Q: What does PBEsol ΔSCF on r2SCAN+rVV10 geometries give for a Si atom (in a molecule with no bond to the surface; bonded to 3 H and N) of intact adsorbed SiH3(NMe2) on α-cristobalite SiO2 (101) with silanol number α_OH = 4.9 nm⁻² (single silanols) (at a coverage of 0.61/nm²) (remark: its lab check passed, but had no case like this)?
A: The Si 2p3/2 core ionization energy (relative to the vacuum level of the surface with no adsorbate, calibrated using one experimental peak) is 106.77 eV and the silicon 2p3/2 core-electron binding energy shift (ΔCEBE) from the same level in the substrate is -1.63 eV.

Q: What does HSE06 ΔSCF on r2SCAN+rVV10 geometries give for a surface Si atom (bonded to 3 N, and to N of the adsorbate; 0.2 Å below the adsorbate-free surface's top heavy atom; one of 3 alike) beside reacted Ti(NMe2)4 (split into C6H18N3Ti (on N and Si) and C2H6N (on Si)) on clean β-Si3N4(0001) slab (at a coverage of 0.67/nm²) (remark: its lab check passed, but had no case like this; the surface is metastable, as it has a lower form; other products may be lower)?
A: The Si 2p3/2 core ionization energy (relative to the vacuum level of the surface with no adsorbate, calibrated using one experimental peak) is 107.08 eV and the silicon 2p3/2 core-electron binding energy shift (ΔCEBE) from the same level in the substrate is 0.27 eV.